Q: What does ωB97M(2) with measured sublimation enthalpies give for the reaction Co(tmeda)Cl2(g) + 2/7 O2(g) → Co(s) + 6/7 tmeda(g) + 2/7 HCN(g) + 4/7 CO(g) + 2 HCl(g) (tmeda: tetramethylethylenediamine) (remark: the same calculation in ωB97M-V missed its lab check)?
A: The enthalpy change of the reaction at 298 K is 1.36 eV.

Q: What does rev-vdW-DF2 give for the band of the Zr-F stretch of F bonded to two Zr (mixed with the antisymmetric Zr-F stretch of F bonded to three Zr; the lower in wavenumber of 2 such; 3 modes per cell) on fluorinated monoclinic ZrO2(-111), with 18.0 F per nm² (1.3 nm² cell) (remark: not checked against measurements; less sure, as it couples to atoms that were held)?
A: The I_IR per cell (E ⊥ surface) is 2.5 km/mol.

Q: What does optB88-vdW//rev-vdW-DF2 give for the reaction Si2H6* → 2 SiH3* on Si-terminated PtSi(011) (axes b < a < c) precovered with 5.1 F per nm² (1.58 nm² surface supercell) (remark: the same calculation in rev-vdW-DF2 missed its lab check on clean surfaces' barriers; it may split as it lands; only an estimate, as no saddle converged)?
A: The barrier height from the adsorbed reactant to the transition state is 2.06 eV.

Task: estimate the DFT-r2SCAN result for an O atom (bonded to 2 In and 1 Ga; 2.63 Å from the defect) at an O vacancy with one H 2.3 Å away (charge -1; as H on metal; the missing O was bonded to 3 In; the metals nearest to the vacant site are In at 1.5 Å, In at 1.9 Å, In at 2.3 Å, In at 3.1 Å and In at 3.5 Å) in amorphous indium gallium zinc oxide with an atomic ratio of In:Ga:Zn = 10:1:1 (remark: not checked against measurements; a learned potential made the glass; it may ionize in a larger cell; metals trap two of the electrons, and in HSE06 such forms are almost never as stable as charge +1; without the cell's charged background, about 0.2 eV higher per unit of positive charge; with the core hole its sign may differ).
Answer: O 1s BE shift (initial state only) vs. mean O BE of the defect-free film -0.31 eV and ΔE_B(O 1s, initial state) with respect to the same site in the defect-free cell -0.35 eV

Q: What does PBEsol on r2SCAN geometries give for a La substitutional on Al in platinum dialuminide (#225) (chemical potentials bounded by the elemental phases or spontaneous vacancy formation, competing compounds not considered) (remark: not checked against measurements; may not be converged with the cell's size)?
A: The dissolution energy of La from bulk La (Pt-rich) is 0.14 eV and the dissolution energy of La from bulk La (Al-rich) is 1.44 eV.

Q: What does PBEsol on r2SCAN geometries give for Y migration by the vacancy mechanism in WSi2 (I4/mmm) (on W's site, paired with a vacancy of W) (remark: not checked against measurements; may not be converged with the cell's size)?
A: The vacancy–solute binding energy, positive for attraction is 0.25 eV.

Q: What does RPBE//rev-vdW-DF2 give for CH3 adsorbed on Al/Sc-terminated Al3Sc(111) precovered with 2.5 Me-amd per nm² (2.03 nm² cell, Me-amd: N,N'-dimethylacetamidinate) (remark: the same calculation in rev-vdW-DF2 missed its lab check on clean surfaces)?
A: The adsorption energy E_ads (negative = bound) is -1.32 eV.

Q: What does ωB97M-V//r2SCAN+rVV10 give for the reaction BaH* + F* → Ba vacancy + BaHF(g) at a top Ba atom (originally bonded to 7 F) on BaF2(111) surface (surface unit cell of 1.48 nm²) (remark: not checked against measurements)?
A: The desorption energy of the volatile etch product is 6.08 eV.

Q: What does r2SCAN+rVV10 give for an Ag substitutional on Al in aluminum antimonide (remark: the spin is unsure)?
A: The number of unpaired electrons in the 0 charge state is 2, the number of unpaired electrons in the -1 charge state is 1, the number of unpaired electrons in the -2 charge state is 0.0, the on-site magnetic moment of Ag in the 0 charge state, integrated over the PAW sphere is 0.16 μB and the on-site magnetic moment of Ag in the -1 charge state, integrated over the PAW sphere is 0.09 μB.

Task: estimate the DFT-r2SCAN result for an O atom (bonded to 1 In and 3 Zn; 3.91 Å from the defect) at an O vacancy (charge +2; the missing O was bonded to 1 Ga and 3 Zn; nearest metals Ga at 1.8 Å, Zn at 2.0 Å, Zn at 2.3 Å, Zn at 2.5 Å and Ga at 2.9 Å) in amorphous indium gallium zinc oxide with an atomic ratio of In:Ga:Zn = 1:1:4 (remark: not checked against measurements; a learned potential made the glass; without the cell's charged background, about 0.2 eV higher per unit of positive charge; with the core hole its sign may differ).
Answer: O 1s BE shift (initial state only) vs. mean O BE of the defect-free film -0.53 eV and ΔE_B(O 1s, initial state) with respect to the same site in the defect-free cell 0.08 eV

Q: What does r2SCAN+rVV10 give for a 4-atom Ag cluster on hydroxylated monoclinic HfO2(-111), with 2.3 terminal OH and 2.3 bridging OH per nm² (unreacted with the surface) (remark: this method missed its lab check)?
A: The energy change on going from the flat-lying to the heaped or upright form is 0.42 eV.

Q: What does DFT-r2SCAN give for an Os substitutional on Ti in tetragonal strontium titanate (#140) (μ_tot(q = +4) = 0 μB, μ_tot(q = +3) = 1 μB) (remark: depends on the cell's size; may include a distortion of the host itself)?
A: The mass-weighted structural difference ΔQ = (Σ m_i ΔR_i²)^½ between charge states +4 and +3 is 1.58 amu^½ Å and the largest atomic displacement between the +4 and +3 charge states is 0.06 Å.

Task: estimate the optB86b-vdW on r2SCAN geometries result for a Mn substitutional on Ta in Ta4N5 (#87) (chemical potentials bounded by the elemental phases or spontaneous vacancy formation, competing compounds not considered) (remark: not checked against measurements).
Answer: dissolution energy of Mn from bulk Mn (Ta-rich) 2.31 eV and dissolution energy of Mn from bulk Mn (N-rich) -0.25 eV

Q: What does optB88-vdW//rev-vdW-DF2 give for AlH(CH3) adsorbed on Al-terminated Al3Ti(110) precovered with 17.1 Al per nm² (1.4 nm² cell) (remark: the same calculation in rev-vdW-DF2 missed its lab check on clean surfaces)?
A: The ΔE_f vs. Al(s) and CH4(g) is 0.21 eV and the change in adsorption energy relative to the clean surface (positive = weaker binding) is 0.48 eV.

Q: What does PBE0-D3(BJ) on r2SCAN+rVV10 geometries give for the reaction Si-O + H2 → Si-H + H-O of one molecule with one Si-O bond in amorphous SiO2 of ordinary density, built by bond switching (at one 1.6 Å bond picked as typical, with the attacked Si bonded to 4 O, and the leaving O to 2 Si at an angle of 147° to the bond) (remark: barely checked against measurements; the glass is a bond-switching model; probably about 0.2 eV too low, to judge by coupled cluster on molecules)?
A: The reaction barrier measured from the free molecule and the empty glass is 2.81 eV and the barrier height from the molecule's lowest-energy configuration adjacent to the bond is 2.95 eV.

Q: What does PBEsol on HSE06 geometries give for a Ca–Mg defect pair (Ca_Al–Mg_Al) in α-alumina (#167) (charge -1, spin 1/2, about C1 symmetry, nucleus: Mg with 6 O at 1.91 to 2.21 Å, part of the defect, 1.99 Å from the atom with the most spin) (remark: the isotropic part lacks core polarization)?
A: The isotropic hyperfine constant a(²⁵Mg) is 2.19 MHz and the anisotropic ²⁵Mg hyperfine coupling constant b (A∥ = a + 2b) is 0.17 MHz.